crystal & space group & case & theory & remark & result \\
\hline
Fe6GaAl5 & Cmmm & magnetic ordering: ferromagnetic & BEEF-vdW & - & formation energy -0.28 eV/atom \\
Ru7Ni3 & C2/m & - & HSE06 & doubtful: it includes the strain energy of another functional's geometry & formation energy 0.27 eV/atom \\
LaCuAl4Ge2 & R-3m & - & MACE-MPA-0 (machine-learned potential) & - & formation energy -0.38 eV/atom \\
SrLaCu2Al12 & I4/mmm & - & PET-OMAD-S (machine-learned potential) & - & min. optical phonon freq. at Γ (imag. as negative) 37.60 cm-1 \\